When a pair of neutral Ge and Xe atoms in vacuum (lowest-lying state found, measured from the free-atom dissociation limit) is calculated with scalar-relativistic Hartree-Fock (remark: not checked against measurements), the interatomic potential at 0.7 Å is 845.5 eV, the interatomic potential at 0.8 Å is 517.3 eV, the interatomic potential at 0.9 Å is 320.5 eV, the interatomic potential at 1 Å is 205.5 eV, the interatomic potential at 1.1 Å is 136.8 eV and the interatomic potential at 1.2 Å is 93.90 eV.

When a pair of neutral Pd and Hg atoms in vacuum (lowest-lying state found, measured from the free-atom dissociation limit) is calculated with scalar-relativistic ωB97M-V (remark: not checked against measurements), the interatomic potential at 1.5 Å is 36.07 eV, the interatomic potential at 1.6 Å is 23.27 eV, the interatomic potential at 1.8 Å is 9.063 eV, the interatomic potential at 2 Å is 2.959 eV, the interatomic potential at 2.2 Å is 0.498 eV and the interatomic potential at 2.4 Å is -0.374 eV.

When a pair of neutral Sb and Pt atoms in vacuum (lowest-lying state found, measured from the free-atom dissociation limit) is calculated with scalar-relativistic r2SCAN (remark: not checked against measurements; lacks spin-orbit coupling, which matters here), the interatomic potential at 2 Å is -1.264 eV and the interatomic potential at 2.2 Å is -3.144 eV.

When an isolated pair of neutral N and Si atoms (lowest electronic state found, relative to the separate atoms) is calculated with scalar-relativistic r2SCAN (remark: not checked against measurements), the interatomic potential at 0.4 Å is 506.2 eV, the interatomic potential at 0.45 Å is 365.8 eV, the interatomic potential at 0.5 Å is 270.5 eV, the interatomic potential at 0.6 Å is 158.2 eV, the interatomic potential at 0.7 Å is 99.42 eV and the interatomic potential at 0.8 Å is 64.47 eV.

When an isolated pair of neutral He and As atoms (lowest electronic state found, relative to the separate atoms) is calculated with scalar-relativistic ωB97M-V (remark: not checked against measurements), the interatomic potential at 1.3 Å is 4.300 eV, the interatomic potential at 1.4 Å is 3.266 eV, the interatomic potential at 1.5 Å is 2.621 eV, the interatomic potential at 1.6 Å is 2.214 eV, the interatomic potential at 1.8 Å is 1.776 eV and the interatomic potential at 2 Å is 0.990 eV.

We ran scalar-relativistic r2SCAN on a pair of neutral K and Os atoms in vacuum (lowest-lying state found, measured from the free-atom dissociation limit) (remark: not checked against measurements; lacks spin-orbit coupling, which matters here) and found that its interatomic potential at 1 Å is 140.3 eV, its interatomic potential at 1.1 Å is 88.62 eV, its interatomic potential at 1.2 Å is 56.79 eV, its interatomic potential at 1.3 Å is 36.57 eV, its interatomic potential at 1.4 Å is 23.43 eV and its interatomic potential at 1.5 Å is 14.56 eV.

When a pair of neutral Ir and Bi atoms in vacuum (lowest-lying state found, measured from the free-atom dissociation limit) is calculated with scalar-relativistic r2SCAN (remark: not checked against measurements), the interatomic potential at 0.45 Å is 8285.2 eV, the interatomic potential at 0.5 Å is 5764.7 eV, the interatomic potential at 0.6 Å is 3030.4 eV, the interatomic potential at 0.7 Å is 1712.0 eV, the interatomic potential at 0.8 Å is 1008.6 eV and the interatomic potential at 0.9 Å is 615.3 eV.

When a pair of neutral Br and Hf atoms in vacuum (lowest-lying state found, measured from the free-atom dissociation limit) is calculated with scalar-relativistic MP2 (remark: not checked against measurements), the interatomic potential at 0.35 Å is 8642.6 eV, the interatomic potential at 0.6 Å is 1565.6 eV, the interatomic potential at 0.7 Å is 866.9 eV, the interatomic potential at 0.8 Å is 513.5 eV, the interatomic potential at 0.9 Å is 318.1 eV and the interatomic potential at 1 Å is 201.6 eV.

We ran scalar-relativistic MP2 on a pair of neutral He and Ne atoms in vacuum (lowest-lying state found, measured from the free-atom dissociation limit) (remark: the same calculation in r2SCAN missed its lab check on noble gases' repulsion below 80 eV) and found that its interatomic potential at 0.25 Å is 329.0 eV, its interatomic potential at 0.3 Å is 217.9 eV, its interatomic potential at 0.35 Å is 150.8 eV, its interatomic potential at 0.4 Å is 108.9 eV, its interatomic potential at 0.45 Å is 82.05 eV and its interatomic potential at 0.5 Å is 64.47 eV.

We ran scalar-relativistic LDA on a pair of neutral Nb and Re atoms in vacuum (lowest-lying state found, measured from the free-atom dissociation limit) (remark: not checked against measurements; lacks spin-orbit coupling, which matters here) and found that its interatomic potential at 1.8 Å is -6.462 eV and its interatomic potential at 2 Å is -7.391 eV.

We ran scalar-relativistic r2SCAN on a pair of neutral F and Tc atoms in vacuum (lowest-lying state found, measured from the free-atom dissociation limit) (remark: not checked against measurements; r2SCAN's free Tc atom has a configuration that isn't the lowest in CCSD(T)) and found that its interatomic potential at 0.8 Å is 130.7 eV, its interatomic potential at 0.9 Å is 75.99 eV, its interatomic potential at 1 Å is 44.84 eV, its interatomic potential at 1.1 Å is 26.12 eV, its interatomic potential at 1.2 Å is 14.55 eV and its interatomic potential at 1.3 Å is 6.923 eV.

We ran scalar-relativistic r2SCAN on a pair of neutral Mn and Sb atoms in vacuum (lowest-lying state found, measured from the free-atom dissociation limit) (remark: not checked against measurements) and found that its interatomic potential at 0.3 Å is 8105.1 eV, its interatomic potential at 0.35 Å is 5470.7 eV, its interatomic potential at 0.4 Å is 3832.2 eV, its interatomic potential at 0.45 Å is 2772.3 eV, its interatomic potential at 0.5 Å is 2026.7 eV and its interatomic potential at 0.6 Å is 1086.7 eV.